Crystal & Symmetry & Theory & DOS-weighted average of E − E$_{VBM}$ over occupied Br 4p states [eV] & Electron occupation of the 3p subshell per chlorine atom & DOS-weighted average of E − E$_{VBM}$ over occupied Cl 3p states [eV] \\
\hline
KInBrCl & P4mm & r²SCAN+rVV10 & -3.45 & 5.6 & -3.54 \\